Calculated properties

| Compound | Space group | Case | Theory | Remark | Result |
|---|---|---|---|---|---|
| LiCuSO4 | I-4 | - | GGA-PBEsol | - | effective mass of electrons 0.57 m_e |
| Co7Sn intermetallic | Fm-3m | uniaxial strain ε = +1.6% along [110] | LAK | - | density of electronic states g(E) within roughly 0.2 eV on either side of the Fermi level 0.729 states/eV per atom; near-EF spin polarization -60.64 %; largest single-site spin moment (m_max) 1.979 Bohr magnetons |
| Fe3Ir2Pt4Ni3 | P2/m | - | HSE06 hybrid DFT | doubtful: it includes the strain energy of another functional's geometry | E_f -0.4 eV atom⁻¹ |
| W8Pt | I4/mmm | at 8 GPa | PET-OMat-S (machine-learned potential) | - | mean atomic volume 16 Å3/atom |
| Ti2VNi3 intermetallic | R-3m | uniaxial strain ε = -1% along [1-100] | PET-MAD-S 1.6 (machine-learned potential) | - | mean atomic volume 13 Å3/atom |
| SrCaFeGeO6 | P4/nmm | - | PBEsol+DMFT | - | long-time d-shell moment in the paramagnet (maximum over sites) 3.663 Bohr magnetons; highest instantaneous on-site magnetic moment of the d electrons 3.836 Bohr magnetons |
| C4H4N8 | P21/c | at 6 GPa | DFT-LDA | - | effective mass of electrons 1.27 m_e |
| CoTi2Se4 (cobalt titanium selenide) | C2/m | - | optB88-vdW | - | theoretical band gap 0.0 eV |
| Kr | P6_3/mmc | at p = 2 GPa | r²SCAN+rVV10 | - | mean atomic volume 35 Å3/atom |
| Ca4PtAg intermetallic | C2/c | - | GGA-PBEsol | - | mean atomic volume 29 Å3/atom |
| WIrO4 (tungsten iridium oxide) | Cmmm | -0.5% (100) biaxial strain | LAK | - | density of electronic states g(E) within roughly 0.2 eV on either side of the Fermi level 0.223 states/eV per atom |
| Y5Sn3N8 | R-3m | - | r2SCAN meta-GGA | - | mean atomic volume 15 Å3/atom |
| ScF3 | P63/mmc | on the lattice of YF3 | WC | - | reciprocal of the direction-averaged inverse hole effective mass 2.696 m_e |
| Mg5RhCu intermetallic | P4/mmm | same cell size and shape as Mg5RhAg | r2SCAN meta-GGA | - | density of electronic states g(E) within roughly 0.2 eV on either side of the Fermi level 0.403 states/eV per atom; shear modulus (VRH average) 25.22 GPa; E_Hill 65.00 GPa; C11 91.41 GPa; C12 22.52 GPa; C13 42.02 GPa |
| Ru2Ir9Co intermetallic | P4/mmm | -0.5% (100) biaxial strain | GGA-PBEsol | - | c 11.32 angstrom; mass per unit volume 20.30 g/cc; nearest-neighbor distance averaged over all atoms 2.659 angstrom; shortest Co nearest-neighbour distance 2.650 angstrom; distance from cobalt to the furthest atom in its first coordination sphere 2.682 angstrom; εzz (z normal to the (100) plane) 0.397 % |
| Al4SbSe3 | I4/mmm | - | GGA-PBEsol | - | E_f -0.4 eV atom⁻¹ |